Computed values

Compound, Symmetry, Method, Minimum direct gap minus fundamental gap from HSE06 with spin-orbit coupling [eV], HSE06 band gap reduction due to spin-orbit coupling [eV]
orthorhombic SiSe (silicon monoselenide), Cmc2_1, HSE06 with spin-orbit coupling, 0.12, 0.01
monoclinic ThTi2O6 (thorium titanate), C2/c, HSE06 with spin-orbit coupling, 0.13, 0.04
monoclinic SrGa2As2, P2_1/c, HSE06 with spin-orbit coupling, 0.24, 0.01
trigonal ordered Hg0.5Cd0.5S, P3m1, HSE06 with spin-orbit coupling, 0.00, 0.01
orthorhombic KLiSO4 (lithium potassium sulfate), Pna2_1, HSE06 with spin-orbit coupling, 0.00, 0.00
monoclinic Ag2HgGeTe3Se, Cm, HSE06 with spin-orbit coupling, 0.00, 0.18
MgGeO3, Pbca, HSE06 with spin-orbit coupling, 0.00, 0.00
trigonal La2O2Te (lanthanum oxytelluride), P-3m1, HSE06 with spin-orbit coupling, 0.13, 0.29
spinel Sn3N4, Fd-3m, HSE06 with spin-orbit coupling, 0.00, 0.00
monoclinic CdSiAsP, Cc, HSE06 with spin-orbit coupling, 0.00, 0.02